First-principles data

Formula & Case & Theory & Remark & Result \\
\hline
aqueous cleavage of the Al-O bond of [Al(OH)3-OSi(OH)3]⁻ (a cluster model of a silicate of Al) by water & 3 further explicit waters, in pure water, hydrolysis & ωB97M-V/SMD//B3LYP-D4 & this method missed its lab check; the metal has fewer neighbors than in many solids, so may react far more easily than its film; the metal may hold too few waters; ωB97M-V's barriers on metals are below measured ones; forms with a further bridge, which can be much lower, were left out & Gibbs energy barrier at 25 °C (largest rise from the reactants or any minimum reached first) 73.1 kJ/mol; log10 of the Eyring rate per bond in s⁻¹ (25 °C, in pure water) 0.0 \\
aqueous cleavage of the Si-H bond of Si(BH3⁻)(SiH3)(OH)-H (a cluster model of silicon with boron) by HF & 3 further explicit waters, etchant at 1 mol/L, an alternative to the lowest path found, dissociative path & LC-ωPBE-D3(BJ)/SMD//B3LYP-D4 & this method missed its lab check; rough, as a constrained structure stands in for a saddle & Gibbs energy barrier at 25 °C (largest rise from the reactants or any minimum reached first) 121.1 kJ/mol \\
aqueous reaction SiF$_2$NH(SiH$_2$NH)$_2$ (ring cluster model of silicon nitride) + HF with Si–N cleavage at SiF$_2$-NH & 3 further explicit waters, etchant at 1 mol/L, associative path & ωB97M-V/SMD//B3LYP-D4 & this method missed its lab check; ωB97M-V's Si-N barriers are far below those from measured etch rates & Gibbs energy barrier at 25 °C (largest rise from the reactants or any minimum reached first) 49.2 kJ/mol; log10 of the Eyring rate per bond in s⁻¹ (25 °C, 1 mol/L of etchant) 4.2; log10 of the second-order Eyring rate constant per bond in L mol⁻¹ s⁻¹ (25 °C, dilute limit) 4.2 \\
wet-etch step in which HF in water breaks the Si-O bond of the SiO$_2$ cluster model Si(OSiH$_3$)(OH)$_2$-OSiH$_3$ & 1 further explicit water, etchant at 1 mol/L, an alternative to the lowest path found, associative path & ωB97M-V/C-PCM//B3LYP-D4 & this method missed its lab check & Gibbs energy barrier at 25 °C (largest rise from the reactants or any minimum reached first) 93.2 kJ/mol \\
the aqueous cleavage of the Y-O bond of Y(OH)2(H2O)-OSi(OH)3 (a cluster model of a silicate of Y) by HF2⁻ & 3 further explicit waters, etchant at 1 mol/L, an alternative to the lowest path found, a path on which the metal first binds the new group & ωB97M-V/SMD//B3LYP-D4 & this method missed its lab check; the metal has fewer neighbors than in many solids, so may react far more easily than its film; the metal may hold too few waters; ωB97M-V's barriers on metals are below measured ones; forms with a further bridge, which can be much lower, were left out & Gibbs energy barrier at 25 °C (largest rise from the reactants or any minimum reached first) 49.8 kJ/mol \\
wet-etch step in which aqueous OH⁻ cleaves the Ge-H bond of the Ge cluster model Ge(GeH$_3$)$_2$(OH)-H & 3 further explicit waters, etchant at 1 mol/L, an alternative to the lowest path found, associative path & ωB97M-V/C-PCM//B3LYP-D4 & this method missed its lab check; ωB97M-V's barriers for Ge and SiGe are far above those from measured etch rates & Gibbs energy barrier at 25 °C (largest rise from the reactants or any minimum reached first) 100.3 kJ/mol \\
cleavage of the Si-N bond in Si(NH$_2$)$_2$F-NHSiH$_3$ (a Si3N4 model cluster) by aqueous F⁻ & 3 further explicit waters, etchant at 1 mol/L, associative path & LC-ωPBE-D3(BJ)/SMD//B3LYP-D4 & this method missed its lab check; ωB97M-V's Si-N barriers are far below those from measured etch rates & Gibbs energy barrier at 25 °C (largest rise from the reactants or any minimum reached first) 74.5 kJ/mol; log10 of the Eyring rate per bond in s⁻¹ (25 °C, 1 mol/L of etchant) -0.3 \\
the aqueous cleavage of the Si-N bond of Si(NHSiH3)2F-NHSiH3 (a cluster model of silicon nitride) by H3PO4 with H3O⁺ & 3 further explicit waters, etchant at 1 mol/L, its parts already together, an alternative to the lowest path found, associative path & LC-ωPBE-D3(BJ)/SMD//B3LYP-D4 & this method missed its lab check; ωB97M-V's Si-N barriers are far below those from measured etch rates & Gibbs energy barrier at 25 °C (largest rise from the reactants or any minimum reached first) 37.0 kJ/mol \\
reaction [SiF$_3$–OB(OH)$_3$]⁻(aq) + OH⁻(aq) (Si–O cleavage, borosilicate glass cluster model) & 3 further explicit waters, etchant at 1 mol/L, associative path & ωB97M-V/SMD//B3LYP-D4 & this method missed its lab check; continuum solvation is poor at so high a charge & Gibbs energy barrier at 25 °C (largest rise from the reactants or any minimum reached first) 61.6 kJ/mol; log10 of the Eyring rate per bond in s⁻¹ (25 °C, 1 mol/L of etchant) 2.0 \\
Si–O bond-breaking reaction of HF with the gallium silicate cluster Si(OH)$_3$-OGa(OH)$_2$(H$_2$O) in water & 3 further explicit waters, etchant at 1 mol/L, associative path & ωB97M-V/SMD//B3LYP-D4 & this method missed its lab check; the metal has fewer neighbors than in many solids, so may react far more easily than its film; the metal may hold too few waters; forms with a further bridge, which can be much lower, were left out & Gibbs energy barrier at 25 °C (largest rise from the reactants or any minimum reached first) 49.6 kJ/mol; log10 of the Eyring rate per bond in s⁻¹ (25 °C, 1 mol/L of etchant) 4.1 \\
wet-etch step in which HF in water breaks the Si-C bond of the SiC or SiCO model cluster Si(CH$_2$SiH$_3$)(OH)$_2$-CH$_2$SiH$_3$ & 3 further explicit waters, etchant at 1 mol/L, an alternative to the lowest path found, direct path with no adduct & LC-ωPBE-D3(BJ)/SMD//B3LYP-D4 & this method missed its lab check; rough, as a constrained structure stands in for a saddle & Gibbs energy barrier at 25 °C (largest rise from the reactants or any minimum reached first) 171.5 kJ/mol \\
aqueous oxidation of the Si-Si bond of Si(OSiH3)(SiH3)2-SiH3 (a cluster model of silicon under its native oxide) by peracetic acid & 3 further explicit waters, etchant at 1 mol/L, multistep oxidation & ωB97M-V/C-PCM//B3LYP-D4 & this method missed its lab check & Gibbs energy barrier at 25 °C (largest rise from the reactants or any minimum reached first) 115.3 kJ/mol; log10 of the Eyring rate per bond in s⁻¹ (25 °C, 1 mol/L of etchant) -7.4 \\
acid-hydrolytic rupture of the Si–N linkage of Si(NH$_2$)F$_2$-NH$_2$ (a molecular model of silicon nitride) by H$_3$O⁺ in aqueous media & 3 further explicit waters, etchant at 1 mol/L, an alternative to the lowest path found, associative path & r²SCAN-D4/SMD//B3LYP-D4 & this method missed its lab check; rough, as a constrained structure stands in for a saddle; ωB97M-V's Si-N barriers are far below those from measured etch rates & Gibbs energy barrier at 25 °C (largest rise from the reactants or any minimum reached first) 70.8 kJ/mol \\
H$_3$PO$_4$-assisted hydrolysis of the Si-F bond of Si(SiH$_3$)$_3$-F (cluster model of halogen-etched Si) in water & 3 further explicit waters, etchant at 1 mol/L, direct path with no adduct & PBE0-D3(BJ)/SMD//B3LYP-D4 & this method missed its lab check & Gibbs energy barrier at 25 °C (largest rise from the reactants or any minimum reached first) 73.9 kJ/mol; log10 of the Eyring rate per bond in s⁻¹ (25 °C, 1 mol/L of etchant) -0.2 \\
aqueous cleavage of the Al-N bond of [Al(OH)3-NH2]⁻ (a cluster model of AlN in an alkali) by HF with H3O⁺ & 3 further explicit waters, etchant at 1 mol/L, its parts already together, a path on which the metal first binds the new group & r²SCAN-D4/SMD//B3LYP-D4 & this method missed its lab check; the metal has fewer neighbors than in many solids, so may react far more easily than its film; the metal may hold too few waters; ωB97M-V's barriers on metals are below measured ones & Gibbs energy barrier at 25 °C (largest rise from the reactants or any minimum reached first) 28.4 kJ/mol; log10 of the Eyring rate per bond in s⁻¹ (25 °C, 1 mol/L of preassociated etchant) 7.8 \\
the aqueous cleavage of the Si-H bond of Si(GeH3)2(SiH3)-H (a cluster model of SiGe) by HF2⁻ & 3 further explicit waters, etchant at 1 mol/L, associative path & ωB97M-V/SMD//B3LYP-D4 & this method missed its lab check & Gibbs energy barrier at 25 °C (largest rise from the reactants or any minimum reached first) 86.6 kJ/mol; log10 of the Eyring rate per bond in s⁻¹ (25 °C, 1 mol/L of etchant) -2.4; log10 of the second-order Eyring rate constant per bond in L mol⁻¹ s⁻¹ (25 °C, dilute limit) -2.4 \\
wet-etch step in which HCl in water breaks the Sc-O bond of the Sc$_2$O$_3$ cluster model Sc(OH)$_2$(H$_2$O)-OSc(OH)$_2$(H$_2$O) & 3 further explicit waters, etchant at 1 mol/L, its parts already together, a path on which the metal first binds the new group & ωB97M-V/C-PCM//B3LYP-D4 & this method missed its lab check; the metal has fewer neighbors than in many solids, so may react far more easily than its film; the metal may hold too few waters; ωB97M-V's barriers on metals are below measured ones; forms with a further bridge, which can be much lower, were left out & Gibbs energy barrier at 25 °C (largest rise from the reactants or any minimum reached first) 83.1 kJ/mol; log10 of the Eyring rate per bond in s⁻¹ (25 °C, 1 mol/L of preassociated etchant) -1.8 \\
aqueous cleavage of the Si-F bond of SiF3-F by HO2⁻ (keeping its O-O bond) & 3 further explicit waters, etchant at 1 mol/L, associative path & LC-ωPBE-D3(BJ)/SMD//B3LYP-D4 & this method missed its lab check & Gibbs energy barrier at 25 °C (largest rise from the reactants or any minimum reached first, even off the path) 64.6 kJ/mol; log10 of the Eyring rate per bond in s⁻¹ (25 °C, 1 mol/L of etchant) 1.5 \\
cleavage of the Ge–H bond in the GeH(SiH$_3$)F–H cluster model of SiGe by OH⁻ in aqueous solution & 3 further explicit waters, etchant at 1 mol/L, an alternative to the lowest path found, associative path & r²SCAN-D4/SMD//B3LYP-D4 & this method missed its lab check; rough, as a constrained structure stands in for a saddle; ωB97M-V's barriers for Ge and SiGe are far above those from measured etch rates & Gibbs energy barrier at 25 °C (largest rise from the reactants or any minimum reached first) 83.5 kJ/mol \\
the aqueous cleavage of the Si-O bond of Si(OH)2F-OSiH3 (a cluster model of SiO2) by OH⁻ & 2 further explicit waters, etchant at 1 mol/L, associative path & r²SCAN-D4/SMD//B3LYP-D4 & this method missed its lab check & Gibbs energy barrier at 25 °C (largest rise from the reactants or any minimum reached first) 52.6 kJ/mol; log10 of the Eyring rate per bond in s⁻¹ (25 °C, 1 mol/L of etchant) 3.6 \\
GeH$_2$(OH)–SGeH$_3$ + H2O (aqueous Ge–S cleavage, GeS$_2$ cluster model) & 3 further explicit waters, in pure water, an alternative to the lowest path found, direct path with no adduct & ωB97M-V/C-PCM//B3LYP-D4 & this method missed its lab check & Gibbs energy barrier at 25 °C (largest rise from the reactants or any minimum reached first) 107.4 kJ/mol \\
the aqueous oxidation of the Si-Si bond of SiH-Si across the dimer of a nine-atom cage cut from Si(100) and capped with H (a cluster model of silicon) by H2O2 & 3 further explicit waters, etchant at 1 mol/L, multistep oxidation & PBE0-D3(BJ)/SMD//B3LYP-D4 & this method missed its lab check & Gibbs energy barrier at 25 °C (largest rise from the reactants or any minimum reached first) 113.5 kJ/mol; log10 of the Eyring rate per bond in s⁻¹ (25 °C, 1 mol/L of etchant) -7.1 \\
the aqueous cleavage of the Si-Ge bond of Si(GeH3)(OH)2-GeH3 (a cluster model of SiGe) by two HF & 3 further explicit waters, etchant at 1 mol/L, its parts already together, associative path & PBE0-D3(BJ)/SMD//B3LYP-D4 & this method missed its lab check; ωB97M-V's barriers for Ge and SiGe are far above those from measured etch rates & Gibbs energy barrier at 25 °C (largest rise from the reactants or any minimum reached first) 67.6 kJ/mol; log10 of the Eyring rate per bond in s⁻¹ (25 °C, 1 mol/L of preassociated etchant) 0.9 \\
splitting of the silicon model compound Si(OH)$_2$F-SiH$_3$ at the Si-Si bond by HF in water & 3 further explicit waters, etchant at 1 mol/L, an alternative to the lowest path found, associative path & DLPNO-CCSD(T)/CBS//B3LYP-D4 plus ωB97M-V/SMD solvation & this method missed its lab check & Gibbs energy barrier at 25 °C (largest rise from the reactants or any minimum reached first) 100.0 kJ/mol \\